First-principles data

Formula, Space group, Theory, Bulk modulus [GPa], measured
MnTi2O6, "P2_1/c, No. 14", r2SCAN, 235, -
Sc2Ni2In, "Immm, No. 71", r2SCAN, 110, -
NiAs2O4, P42/mbc, r²SCAN+U+rVV10, 77, -
Mg3Ti4GeO12, "R-3, No. 148", r2SCAN, 59, -
Y6SiTe7, "P-1, No. 2", r²SCAN+rVV10, 44, -
Pb2Bi2Te5, "P-3m1, No. 164", r²SCAN+rVV10, 30, -
RbTi2(PO4)3, P213, r2SCAN, 110, "RbTi2(PO4)3 (R-3c): bulk modulus = 104 GPa (single crystal, high-pressure single-crystal XRD)"
CsCu3O4, "P4/mmm, No. 123", r²SCAN+U+rVV10, 55, -
FeCrTeO6, "P4_2nm, No. 102", r²SCAN+U, 212, -
Zr3C2As2, R-3m, r2SCAN, 161, -
Cs2Cd2AsBr3, P-4m2, r²SCAN+rVV10, 24, -
Ce2O(PO4)2, Cmce, r²SCAN+U, 124, -